Computed values

Formula, Symmetry, Theory, Result
Hf₃TaTi₄, "P4/mmm, No. 123", MACE-MPA-0 (machine-learned potential), volume per atom 19.5 Å^3/atom
GaS, "R3̄m, No. 166", r2SCAN+D3(BJ), me* 0.51 m₀